Computed values

* Al3Sc (Pm-3m), Cd on Sc's site: r²SCAN (remark: not checked against measurements) Cd impurity formation energy, referenced to bulk Cd and bulk Sc 3.51 eV
* O vacancy decorated with 2 H atoms in the interfacial region of GeO₂ on Ge(001), within non-crystalline GeO₂, 0.4 Å from interface no. 1: r²SCAN (remark: one site in one model; one charge is only metastable; the same calculation in HSE06 missed its lab check) Fermi energy relative to the Ge VBM at which charge states +2 and 0 are equally stable -0.29 eV, Fermi energy relative to the Ge VBM at which charge states +1 and 0 are equally stable -0.74 eV
* solid Al(C9H16NO2)3 (C9H16NO2 has SMILES CCOCCN=C(C)C=C(C)[O-]), molecular crystal, space group P21/c, Z = 4 in the primitive cell, hypothetical structure based on the Ga analogue: r2SCAN+rVV10//rev-vdW-DF2 (remark: the same calculation in rev-vdW-DF2 missed its lab check on differences between like compounds) energy of sublimation in the static-lattice approximation 177.5 kJ/mol, sublimation enthalpy at 298 K from the static energy with a −2RT correction 172.6 kJ/mol
* Si(111), with one F on each top Si atom, etch step (*Si)SiF3 + Br(g) → *Si• + SiBrF3(g) (Br• breaking the last Si-Si back bond; once the site has reacted with 2 F2), 1.15 nm² cell: transition-state theory on r2SCAN+rVV10 (remark: this method missed its lab check on barriers; an adsorbed atom starts beneath the surface; semilocal DFT tends to lower or remove radicals' barriers; without the halogen atom's spin-orbit coupling) log10 of the rate of passing over the activation barrier in s⁻¹ per available site, gas reactant at 1 Torr, 25 °C 1.6, log10 of the rate of passing over the activation barrier in s⁻¹ per available site, gas reactant at 1 Torr, 250 °C 2.6, log10 of the rate of passing over the activation barrier in s⁻¹ per available site, gas reactant at 1 Torr, 600 °C 3.2